[scalar-relativistic r²SCAN] free pair of neutral lithium and antimony atoms, lowest-energy electronic state found: highest occupied molecular orbital energy at a separation of 0.8 Å = -6.20 eV, highest occupied molecular orbital energy at a separation of 0.9 Å = -6.03 eV, highest occupied molecular orbital energy at a separation of 1 Å = -5.88 eV, highest occupied molecular orbital energy at a separation of 1.1 Å = -5.71 eV, highest occupied molecular orbital energy at a separation of 1.2 Å = -5.55 eV, highest occupied molecular orbital energy at a separation of 1.3 Å = -5.38 eV
[rev-vdW-DF2] the reaction CNH2* → CNH* + H* on Si-terminated TiSi(210) (axes b < c < a): r(N···H) of the scissile bond in the transition structure = 1.52 Å, absolute value of the transition-state imaginary frequency, frozen slab = 1197 cm-1, net charge on the adsorbate at the saddle point (Bader partitioning) = -1.40 e, ZPVE correction to the forward barrier height = -0.24 eV
[hybrid DFT (HSE06)] Si, (As_Si + Zn_Si) complex, charge 0, spin 1/2, about Cs symmetry, nucleus: Si with 4 Si at 2.35 to 2.36 Å, 3.81 Å from the atom with the most spin, mean of 2 alike, the lower in isotropic coupling's size of 2 such (remark: the isotropic part lacks core polarization): ²⁹Si principal hyperfine coupling constant (smallest in magnitude) = -2.79 MHz, ²⁹Si principal hyperfine coupling constant (intermediate in magnitude) = -2.88 MHz, ²⁹Si HF tensor principal value A_ii (largest in magnitude) = -10.4 MHz
[HSE06 ΔSCF on r²SCAN+rVV10 geometries] clean monoclinic ZrO₂(1̄11) slab, Hf atom (in Cl3Hf; bonded to 3 Cl, and to 2 O of the surface) of the adsorbed product of the step HfCl4 → HfCl3* + Cl*, adsorbate coverage of 0.75 per nm² (remark: not checked against measurements; the product may have lower forms; less sure for a transition metal in a compound): Hf 4f7/2 binding energy shift relative to Hf bonded to 4 Cl in gas-phase HfCl₄ = -2.11 eV
[r²SCAN with semicore states] amorphous InGaZnO4 of low density (5.24 g/cm³), O atom (bonded to 1 In and 2 Zn at 1.89 to 2.07 Å), defect-free, quenched sample 4 (remark: such values missed their lab check; a learned potential made the glass): nuclear quadrupole coupling constant C_Q of ¹⁷O = 6.01 MHz
[rev-vdW-DF2] CH₃CO(ads) on Rh(211) (remark: this method missed its lab check): formation energy relative to CH₄(g), H₂O(g) and H₂(g) = 1.22 eV
[transition-state theory on rev-vdW-DF2//r²SCAN+rVV10] pristine Mo(110), reaction [C4H10O3P]* + Mo(CO)6 → [C4H10O3P]Mo(CO)5* + CO at a full inhibitor layer of butylphosphonic acid (bound by BuPO3H2 → PC4H10O3* + ½ H2; 5.9 per nm²), A = 1.54 nm², P = 10 Pa (remark: not checked against measurements; from a constrained structure, not a true saddle; with estimated vibrations): log10 of the reactive sticking probability at 250 °C = -65.1
[PBEsol ΔSCF on r²SCAN geometries] HfZrO4 [Pc], La on Hf's site, polar orthorhombic phase, Hf and Zr in alternate (001) planes, charge -1, atom: Hf with 7 O at 1.98 to 2.28 Å, 3.8 Å from the defect (remark: such values missed their lab check, which had only other elements; the frozen core may make Hf's shifts 10 to 20% too large): Hf 4f XPS chemical shift relative to the defect-free host = -0.25 eV
[ωB97M-V//PBE0-D3(BJ)] gas-phase reaction La(OMe)3 → LaH(OMe)2 + HCHO (remark: not checked against measurements; the saddle lies below the separated products; a lower saddle may have been missed): ΔH‡ (298 K), one step = 193.5 kJ/mol, single-step Gibbs free energy barrier at 298 K and 1 bar = 193 kJ/mol, single-step Gibbs free energy barrier at 500 K and 1 bar = 192 kJ/mol, single-step Gibbs free energy barrier at 700 K and 1 bar = 191 kJ/mol
[ωB97M-V//ωB97X-D3(BJ)] gas-phase dissociative ionization e⁻ + InMe2(NC4H8) → InMe(NC4H8) + CH3⁺ + 2 e⁻, ligand: pyrrolidino (remark: not checked against measurements): thermochemical onset at 0 K = 12.52 eV
[DFT (PBEsol)] anatase TiO₂:Ga,W (2 Ga and 1 W at Ti sites, 16-formula-unit cell), most stable configuration found, cell and ions fully relaxed, P4̄m2 symmetry, ideal anatase axes (a ≤ b), single-domain response at fixed strain, T = 0 K (remark: the same calculation in r2SCAN+rVV10 missed its lab check): mean static dielectric constant ε_0 = 42.7, static dielectric constant along a = 51.7, static κ along the b axis = 51.7, static k value in the c direction = 24.6
[r²SCAN on r²SCAN+rVV10 geometries] Ru(0001) with a quarter monolayer of atomic oxygen adsorbed at hcp hollows in a (2×2) arrangement, intact adsorbed TaF5, adsorbate coverage of 0.99 per nm²: work function after adsorption = 5.89 eV